1. HfSiO4 [I41/amd], Si on Hf's site next to Si on Hf's site: HSE (remark: Si_Hf–Si_Hf(+4) may not be converged; the host may rearrange around Si_Hf(+2)) E_bind (energy released on pairing) for Si_{Hf}²⁺ + Si_{Hf}²⁺ ⇌ (Si_{Hf}-Si_{Hf})⁴⁺ 1.30 eV
2. monoclinic HfO2 [P2_1/c], Hf-site Ca next to Hf-site In: HSE (remark: the host may rearrange around Ca_Hf–In_Hf(0); the host may rearrange around Ca_Hf(0)) E_bind (energy released on pairing) for Ca_{Hf}⁰ + In_{Hf}⁰ ⇌ (Ca_{Hf}-In_{Hf})⁰ 0.91 eV